GGA-PBEsol predicts that rutile TiO2 (space group P42/mnm, no. 136) (remark: without LO-TO splitting) has an ω_max(Γ) of 794 cm^-1. In the lab, TiO2 (P42/mnm) shows a highest zone-centre phonon of 24.78 THz (rutile, B2g mode, Raman scattering).
r²SCAN gives ZrSn3C4 (space group P-43m, no. 215) (+1.5% [001] uniaxial strain) (remark: without LO-TO splitting) an ω_max(Γ) of 698 cm^-1.